Simulation summary

orthorhombic PaNp₂S₆ (Immm) was studied in r2SCAN, where its Pa 6d projected DOS at the Fermi level (states/eV per Pa atom) equals 0.050, its Pa 5f projected DOS at the Fermi level (states/eV per Pa atom) equals 0.33, its Np 6d projected DOS at the Fermi level (states/eV per Np atom) equals 0.035, its Np 5f projected DOS at the Fermi level (states/eV per Np atom) equals 1.68 and its S 3p projected DOS at the Fermi level (states/eV per S atom) equals 0.066.
NaSrCd2F8 (Pmmm) was studied in r2SCAN, where its Sr 4d projected DOS at the Fermi level (states/eV per Sr atom) equals 0.012, its Cd 4d projected DOS at the Fermi level (states/eV per Cd atom) equals 0.32 and its F 2p projected DOS at the Fermi level (states/eV per F atom) equals 0.78.
trigonal RhIrAsO₆ (P3̄1c) was studied in r2SCAN, where its Rh 4d projected DOS at the Fermi level (states/eV per Rh atom) equals 0.52, its Ir 5d projected DOS at the Fermi level (states/eV per Ir atom) equals 1.31, its As 4s projected DOS at the Fermi level (states/eV per As atom) equals 0.021, its As 4p projected DOS at the Fermi level (states/eV per As atom) equals 0.020 and its O 2p projected DOS at the Fermi level (states/eV per O atom) equals 0.20.
tetragonal Pd₉PtAu₂ (P4/mmm) was studied in r2SCAN, where its Pd 4d projected DOS at the Fermi level (states/eV per Pd atom) equals 1.35, its Pt 5d projected DOS at the Fermi level (states/eV per Pt atom) equals 1.48 and its Au 5d projected DOS at the Fermi level (states/eV per Au atom) equals 0.30.
trigonal Ca₂MgGa₆ (P3̄m1) was studied in r2SCAN, where its Ca 3d projected DOS at the Fermi level (states/eV per Ca atom) equals 0.32, its Ga 4s projected DOS at the Fermi level (states/eV per Ga atom) equals 0.047 and its Ga 4p projected DOS at the Fermi level (states/eV per Ga atom) equals 0.30.
CaP3 (P-1) was studied in r2SCAN, where its Ca 3d projected DOS at the Fermi level (states/eV per Ca atom) equals 0.002 and its P 3p projected DOS at the Fermi level (states/eV per P atom) equals 0.004.
V2MoCr (P4/mmm) was studied in r2SCAN, where its V 3d projected DOS at the Fermi level (states/eV per V atom) equals 0.68, its Mo 4d projected DOS at the Fermi level (states/eV per Mo atom) equals 0.47 and its Cr 3d projected DOS at the Fermi level (states/eV per Cr atom) equals 0.56.
LaFeSiN (P4/nmm) was studied in r2SCAN, where its La 5d projected DOS at the Fermi level (states/eV per La atom) equals 0.28, its La 4f projected DOS at the Fermi level (states/eV per La atom) equals 0.052, its Fe 3d projected DOS at the Fermi level (states/eV per Fe atom) equals 0.39, its Si 3p projected DOS at the Fermi level (states/eV per Si atom) equals 0.19 and its N 2p projected DOS at the Fermi level (states/eV per N atom) equals 0.066.
Within r2SCAN, rhombohedral Zr₂NiAl₃ (R3̄m) is found to have a Zr 4d projected DOS at the Fermi level (states/eV per Zr atom) of 0.49, a Ni 3d projected DOS at the Fermi level (states/eV per Ni atom) of 0.20 and an Al 3p projected DOS at the Fermi level (states/eV per Al atom) of 0.085.
Within r²SCAN+rVV10, Ni2SnTe3 (P-3m1) is found to have a Ni 3d projected DOS at the Fermi level (states/eV per Ni atom) of 0.61, a Sn 5s projected DOS at the Fermi level (states/eV per Sn atom) of 0.070, a Sn 5p projected DOS at the Fermi level (states/eV per Sn atom) of 0.67, a Te 5s projected DOS at the Fermi level (states/eV per Te atom) of 0.042 and a Te 5p projected DOS at the Fermi level (states/eV per Te atom) of 0.45.
Within r2SCAN, V3Ru3Ir2 (Pmmm) is found to have a V 3d projected DOS at the Fermi level (states/eV per V atom) of 0.97, a Ru 4d projected DOS at the Fermi level (states/eV per Ru atom) of 0.79 and an Ir 5d projected DOS at the Fermi level (states/eV per Ir atom) of 0.57.
Within r2SCAN, CeNi2Sn2 (P4/nmm) is found to have a Ce 5d projected DOS at the Fermi level (states/eV per Ce atom) of 0.63, a Ce 4f projected DOS at the Fermi level (states/eV per Ce atom) of 0.68, a Ni 3d projected DOS at the Fermi level (states/eV per Ni atom) of 0.52, a Sn 5s projected DOS at the Fermi level (states/eV per Sn atom) of 0.031 and a Sn 5p projected DOS at the Fermi level (states/eV per Sn atom) of 0.32.
Within r2SCAN, tetragonal ScNiRu₂C (P4/mmm) is found to have a Sc 3d projected DOS at the Fermi level (states/eV per Sc atom) of 0.034, a Ni 3d projected DOS at the Fermi level (states/eV per Ni atom) of 0.29, a Ru 4d projected DOS at the Fermi level (states/eV per Ru atom) of 0.40 and a C 2p projected DOS at the Fermi level (states/eV per C atom) of 0.065.
monoclinic Ca₂GaSnN (P2₁/m) was studied in r2SCAN, where its Ca 3d projected DOS at the Fermi level (states/eV per Ca atom) equals 0.081, its Ga 4s projected DOS at the Fermi level (states/eV per Ga atom) equals 0.010, its Ga 4p projected DOS at the Fermi level (states/eV per Ga atom) equals 0.15, its Sn 5s projected DOS at the Fermi level (states/eV per Sn atom) equals 0.001, its Sn 5p projected DOS at the Fermi level (states/eV per Sn atom) equals 0.069 and its N 2p projected DOS at the Fermi level (states/eV per N atom) equals 0.034.
Within r²SCAN+rVV10, monoclinic BaYBr₄ (C2/c) is found to have a Ba 5d projected DOS at the Fermi level (states/eV per Ba atom) of 0.11, an Y 4d projected DOS at the Fermi level (states/eV per Y atom) of 0.23 and a Br 4p projected DOS at the Fermi level (states/eV per Br atom) of 0.005.
Within r2SCAN, orthorhombic TaRuRhPt (Pmmm) is found to have a Ta 5d projected DOS at the Fermi level (states/eV per Ta atom) of 0.16, a Ru 4d projected DOS at the Fermi level (states/eV per Ru atom) of 0.67, a Rh 4d projected DOS at the Fermi level (states/eV per Rh atom) of 0.47 and a Pt 5d projected DOS at the Fermi level (states/eV per Pt atom) of 0.26.